Computed values

crystal	symmetry	method	remark	energy of mixing from PbS and PbTe in the Fm-3m structure [meV/atom]
cubic Pb4Te3S	No. 221	DFT-LDA	doubtful: it includes the strain energy of another functional's geometry	61.29